## monoclinic tantalum niobium oxide (TaNbO5) (space group C2/m), uniaxial strain ε = -3.6% along [010]
r2SCAN results
lattice constant a: 7.761 Å
lattice constant b: 7.443 Å
lattice constant c: 7.085 Å
density: 6.240 g/cm³
mean distance to the nearest neighbour: 1.896 Å
shortest distance from Ta to its first shell of neighbours: 1.902 Å

## Pb6S3SeTe2 (space group C2/m)
r2SCAN results
formation energy: -0.6 eV per atom

## rhombohedral ScSbSe2Te (space group R3m)
LDA results
lowest optical phonon at the zone centre (negative if imaginary): 61.30 cm⁻¹

## orthorhombic iron niobium oxide (FeNbO4) (space group Cmmm), -1% (001) biaxial strain
PBEsol results
remark: not the ground state; doubtful
density of states within about 0.2 eV of the Fermi level: 0.167 states/eV per atom
spin polarisation near the Fermi level: -29.92 %

## rhombohedral tungsten zirconium carbide (WZr4C5) (space group R-3m)
SevenNet-0 (machine-learned potential) results
formation energy: -0.7 eV per atom

## tetragonal hafnium zirconium niobium nitride (HfZrNbN3) (space group I4mm)
LDA results
remark: doubtful: it includes the strain energy of another functional's geometry
formation energy: -2.2 eV per atom

## Zn2InAl3O8 (space group R-3m)
PBE results
remark: doubtful: it includes the strain energy of another functional's geometry
formation energy: -2.3 eV per atom

## tetragonal lithium niobium oxide (Li3NbO8) (space group I-42m)
PBEsol results
shear modulus (Hill average): 29.52 GPa
Young's modulus (Hill average): 75.30 GPa
elastic constant C11: 149.3 GPa
elastic constant C12: 34.16 GPa
elastic constant C13: 24.84 GPa

## hexagonal CdS
PBEsol results
elastic Debye temperature: 217.9 K
experimental value: Debye temperature 215 K (from elastic constants, low-temperature limit, T = 0)

## SiGe7 (space group Pmm2), +2.25% shear strain between [100] and [010]
Tersoff (force field) results
remark: without LO-TO splitting
highest zone-center phonon: 424 cm⁻¹

## cubic Na3SbS4
rSCAN results
hole mass (harmonic mean over directions): 0.998 m_e

## hexagonal intermetallic RuPt (space group P-6m2), 8 GPa
LDA results
volume: 14 Å³ per atom

## monoclinic tin lead silicide (Sn2Pb3Si3) (space group Pm)
PBEsol results
remark: doubtful: it includes the strain energy of another functional's geometry
formation energy: 0.3 eV per atom

## trigonal gallium scandium nitride (Ga5ScN6) (space group P3m1)
PET-OMAD-S+D3(BJ) (machine-learned potential) results
lowest optical phonon at the zone centre (negative if imaginary): 58.00 cm⁻¹

## orthorhombic intermetallic TaRuIrCo (space group Pmmm), -0.5% (100) biaxial strain
r2SCAN results
longest distance from Ir to its first shell of neighbours: 2.695 Å
strain normal to the (100) plane: 0.543 %

## hexagonal nickel silicide (Ni7Si4) (space group P-6m2)
SCAN results
density of states within about 0.4 eV of the Fermi level: 0.459 states/eV per atom

## monoclinic hafnium molybdenum nitride (HfMo4N5) (space group C2/m)
PBE results
calculated band gap: 0.0 eV

## rhombohedral yttrium scandium nitride (YSc6N7) (space group R-3m), -0.5% (0001) biaxial strain
PBEsol results
strain normal to the (0001) plane: 0.233 %

## cubic tungsten ruthenium silicide (WRuSi) (space group F-43m)
PBEsol results
volume: 16 Å³ per atom

## rhombohedral Nb5C2N3 (space group R-3m)
PET-OMat-S (machine-learned potential) results
formation energy: -0.8 eV per atom

## BiSbTe3, free-standing 2D crystal
HSE06 results
ionization energy: 5.4 eV

## InGa2P3 (space group I-4m2)
PBE0@PBE results
calculated smallest direct gap: 2.631 eV

## orthorhombic intermetallic MgIn3 (space group Cmmm)
revTPSS results
remark: doubtful: the k-mesh, or the interpolation on it, may be too coarse
density of states within about 0.2 eV of the Fermi level: 0.406 states/eV per atom
mean Fermi velocity: 10.13 10⁵ m/s

## NaAuC2N2 (space group R-3), at 10 GPa
r2SCAN+rVV10 results
volume: 13 Å³ per atom

## cubic magnesium zinc oxide (Mg3ZnO4) (space group Pm-3m)
LAK results
volume: 10 Å³ per atom

## rhombohedral strontium aluminum zirconium oxide (SrAl2ZrO6) (space group R32)
PBEsol results
remark: doubtful
electron effective mass: 1.77 electron masses

## AlInGa2S6 (space group R3), -1.2% biaxial strain in the (0001) plane
PBEsol results
lattice constant a: 6.150 Å
lattice constant c: 16.95 Å
density: 4.249 g/cm³
mean distance to the nearest neighbour: 2.397 Å
shortest distance from In to its first shell of neighbours: 2.507 Å
longest distance from In to its first shell of neighbours: 2.677 Å

## tetragonal hafnium zirconium oxide (HfZrO4) (space group P-4m2), uniaxial strain ε = +1% along [001]
PBE results
calculated smallest direct gap: 4.353 eV

## tetragonal yttrium lead tantalum oxide (YPb2TaO6) (space group P4/mmm)
PBE results
volume: 15 Å³ per atom

## tetragonal calcium chromium oxide (Ca2CrO4) (space group I4/mmm), -1.5% (001) biaxial strain
PBE results
magnetic moment: 0.3 μB per atom

## Mn2Sb2Te5 (space group P-3m1), spins ferromagnetic
HSEsol results
largest spin moment on one atom: 4.471 μB

## Li3V6O13 (space group C2/m)
PBE+U results
magnetic moment: 0.3 μB per atom